ordered InP0.25As0.75 (R3m), -1.2% uniaxial strain along [11-20]; GFN1-xTB (tight binding); volume per atom: 27.6 A^3/atom
Ru3Co (Pmm2); vdW-DF2 (remark: doubtful); average Fermi velocity: 3.335 10⁵ m/s
NbBi (I41md); DFT-PBE (remark: doubtful); Voigt–Reuss–Hill shear modulus: 40.16 GPa; isotropic Young's modulus in the Voigt–Reuss–Hill (VRH) scheme: 107.3 GPa; stiffness matrix element C11: 151.2 GPa; stiffness matrix element C12: 123.8 GPa; stiffness matrix element C13: 76.51 GPa; stiffness matrix element C33: 137.9 GPa
Ga3N2P (P3m1); DFT-PBE (remark: doubtful: it includes the strain energy of another functional's geometry); formation energy from the elements: -0.16 eV/atom